{"compound": "niobium nitride", "space_group": "#225", "system": "under [100] uniaxial tensile stress", "method": "r²SCAN", "remark": "in r2SCAN the structure is unstable, or nearly so, even before it's strained", "true stress σ at a tensile strain of 1% [GPa]": 6.02, "true stress σ at a tensile strain of 2.5% [GPa]": 13.4, "true stress σ at a tensile strain of 5% [GPa]": 22.1, "true stress σ at a tensile strain of 7.5% [GPa]": 26.8, "true stress σ at a tensile strain of 10% [GPa]": 29.6, "true stress σ at a tensile strain of 12.5% [GPa]": 30.3}
{"compound": "melt-quenched amorphous InGaZnO4 (quench rate 270 K/ps)", "system": "O atom (bonded to 1 In and 2 Ga at 1.84 to 2.12 Å), pristine, quenched model 4", "method": "r²SCAN", "remark": "such values missed their lab check; a learned potential made the glass", "NQCC C_Q for ¹⁷O [MHz]": 5.08, "asymmetry parameter of the nuclear quadrupole interaction": 0.47}
{"compound": "gaseous ZnCl2(CO)", "system": "name: carbonyldichlorozinc", "method": "ωB97X-D3(BJ)", "zero point energy (ZPE) [eV]": 0.243, "harmonic frequency of the softest vibrational mode [1/cm]": 44, "highest ν_harm [1/cm]": 2294}
{"compound": "reaction Al(CH3)3* + TaF5* → Al(CH3)3F* + TaF4* on the Al-terminated Al3Ta(110) surface", "method": "optB88-vdW//rev-vdW-DF2", "remark": "the same calculation in rev-vdW-DF2 missed its lab check; further bonds break past the saddle", "activation energy E_a (reference: reactants adsorbed separately) [eV]": 1.78}
{"compound": "rutile-structured TiO2 with V-for-Ti and N-for-O substitutions (1 and 1, respectively, per 8-f.u. supercell)", "system": "most stable arrangement identified, unstressed, Cm (No. 8), ideal rutile frame with a ≤ b, mechanically clamped monodomain at 0 K", "method": "PBEsol", "remark": "the same calculation in r2SCAN+rVV10 missed its lab check; the cell is polar, so this may be a frozen ferroelectric's response; undoped rutile TiO2 comes out much too soft", "large-signal permittivity along c over ±1 MV/cm": 233, "induced polarization P_ind at E = 1 MV/cm (along c, stiffer polarity) [μC/cm²]": 15.62, "volumetric energy density stored at a c-axis bias of 1 MV/cm of the stiffer polarity [J/cm³]": 6.86, "induced dipole moment per unit volume at 1 MV/cm along +c or −c, whichever is dielectrically softer [μC/cm²]": 25.40, "stored energy density at 1 MV/cm along c (softer field polarity) [J/cm³]": 12.50}
{"compound": "amorphous mixed oxide of indium, gallium and zinc in the atomic proportions 5:1:3", "system": "O atom (bonded to 2 In and 2 Zn; 3.83 Å from the defect) at interstitial H (charge -1; as a hydroxyl; nearest metals Zn at 2.4 Å, Ga at 2.5 Å, In at 2.6 Å, In at 2.7 Å and In at 2.8 Å)", "method": "r²SCAN", "remark": "not checked against measurements; a learned potential made the glass; metals trap two of the electrons, and in HSE06 such forms are almost never as stable as charge +1; without the cell's charged background, about 0.2 eV higher per unit of positive charge; with the core hole its sign may differ", "initial-state oxygen 1s core-electron binding energy minus its mean value in the film without defects [eV]": 0.01, "initial-state O 1s core-level shift (CLS) from the same atom's binding energy in the pristine structure [eV]": 0.01}
{"compound": "the transition state for diffusion of O into the Ru(0001) surface", "system": "1.7 O atoms/nm², between its most stable site on the surface and that up to 2.15 Å deep", "method": "rev-vdW-DF2", "O z-coordinate relative to the top atoms of the clean slab (positive towards vacuum) [Å]": -0.73, "distance from the oxygen atom to its nearest ruthenium neighbor [Å]": 1.88, "Bader charge on O [e]": -0.90}
{"compound": "Si dangling bond (three O back bonds) near the interface of SiO2 with the polar faces of 4H-SiC", "system": "4.6 Å into the amorphous SiO2 from interface 1, the Si face, (0001), of 4H-SiC against SiO2, total charge 0, reaction: Si-Cl + H2O → Si-OH + HCl", "method": "RPBE + transition-state theory with a kT/h prefactor", "remark": "one path at one site in one model; an end point may not be fully relaxed; a higher saddle may be missing; not checked against measurements", "log₁₀ of the forward reaction rate (s⁻¹) including zero-point energy at 125 °C": -1.1, "log₁₀ of the forward reaction rate (s⁻¹) including zero-point energy at 400 °C": 4.8}